Calculated properties

1. antiperovskite Sr3NSb: MACE-MPA-0 (machine-learned potential) lowest optical phonon at the zone centre (negative if imaginary) 62.32 cm⁻¹
2. TlGaP2 [R3m, rhombohedral]: MACE-MPA-0 (machine-learned potential) lowest optical phonon at the zone centre (negative if imaginary) 52.40 cm⁻¹
3. In4PAs2Sb [Amm2, orthorhombic]: GFN1-xTB (tight binding) lowest optical phonon at the zone centre (negative if imaginary) -40.06 cm⁻¹
4. B2 CoAl [Pm-3m], +2% biaxial strain in the (001) plane: EAM (force field) lowest optical phonon at the zone centre (negative if imaginary) 281.6 cm⁻¹
5. HgZnS2 [P3m1, trigonal], under uniaxial strain of -0.8% in the [0001] direction: PET-MAD-S 1.6 (machine-learned potential) lowest optical phonon at the zone centre (negative if imaginary) 38.08 cm⁻¹
6. Ta3MoSi4 [Pm, monoclinic]: PET-OMat-S (machine-learned potential) lowest optical phonon at the zone centre (negative if imaginary) 104.8 cm⁻¹
7. HfSi3C4 [P3m1, trigonal]: GFN1-xTB (tight binding) lowest optical phonon at the zone centre (negative if imaginary) 64.15 cm⁻¹
8. Li3Ga [Fm-3m, cubic]: MACE-MPA-0 (machine-learned potential) lowest optical phonon at the zone centre (negative if imaginary) 191.3 cm⁻¹
9. Ga4P3As [P-4m2, tetragonal], under biaxial strain of -2.4% in the (001) plane: GFN1-xTB (tight binding) lowest optical phonon at the zone centre (negative if imaginary) 63.47 cm⁻¹
10. YHF [F-43m, cubic], P = 12 GPa: r²SCAN lowest optical phonon at the zone centre (negative if imaginary) 365.1 cm⁻¹
11. hexagonal diamond Si [P63/mmc], -2.25% biaxial strain in the (0001) plane: r²SCAN lowest optical phonon at the zone centre (negative if imaginary) 105.7 cm⁻¹
12. anatase-type tin dioxide: GGA-PBEsol lowest optical phonon at the zone centre (negative if imaginary) 145.9 cm⁻¹, mean electronic relative permittivity 4.183, long-wavelength refractive index (mean over directions) 2.045 [expt.: SnO2 (rutile, P42/mnm): electronic permittivity = 3.9, refractive index = 2 (approximate)]
13. Sn2GeSiO8 [Cmm2, orthorhombic]: GGA-PBEsol lowest optical phonon at the zone centre (negative if imaginary) 131.7 cm⁻¹, mean electronic relative permittivity 4.334, long-wavelength refractive index (mean over directions) 2.082
14. Ti4C3N [Pm-3m, cubic]: GGA-PBEsol lowest optical phonon at the zone centre (negative if imaginary) 296.4 cm⁻¹
15. BaCd2Sb2 [P-3m1, trigonal]: GGA-PBEsol lowest optical phonon at the zone centre (negative if imaginary) 39.24 cm⁻¹
16. YSc3GaN5 [R3m, rhombohedral], at the lattice parameters of YSc3InN5: PET-OMat-S (machine-learned potential) lowest optical phonon at the zone centre (negative if imaginary) 28.59 cm⁻¹
17. gallium(II) sulfide, freestanding sheet, +6% in-plane uniaxial strain perpendicular to the shortest lattice vector, other dimensions fixed: PET-OMAD-S (machine-learned potential) lowest optical phonon at the zone centre (negative if imaginary) 65.86 cm⁻¹
18. TiTaCoAl5 [P4/mmm, tetragonal]: EAM (force field) lowest optical phonon at the zone centre (negative if imaginary) 82.74 cm⁻¹
19. Y3CH5 [P-62m]: SevenNet-l3i5 (machine-learned potential) lowest optical phonon at the zone centre (negative if imaginary) -196.6 cm⁻¹
20. Ba2CaTi3O9 [Cmm2]: rigid-ion Morse (force field) (remark: doubtful) lowest optical phonon at the zone centre (negative if imaginary) 82.27 cm⁻¹
21. NaNbS2 [P63/mmc, hexagonal]: PET-MAD-S 1.6 (machine-learned potential) lowest optical phonon at the zone centre (negative if imaginary) 55.97 cm⁻¹
22. WMo [Cmmm, orthorhombic], under biaxial strain of +1% in the (100) plane: EAM (force field) lowest optical phonon at the zone centre (negative if imaginary) 147.2 cm⁻¹
23. CsCl-type TiRu, +3% [001] uniaxial strain, lateral dimensions fixed: DFT-LDA lowest optical phonon at the zone centre (negative if imaginary) 211.6 cm⁻¹
24. TaZr2NbO8 [P-4m2, tetragonal]: MACE-MPA-0 (machine-learned potential) lowest optical phonon at the zone centre (negative if imaginary) -101.1 cm⁻¹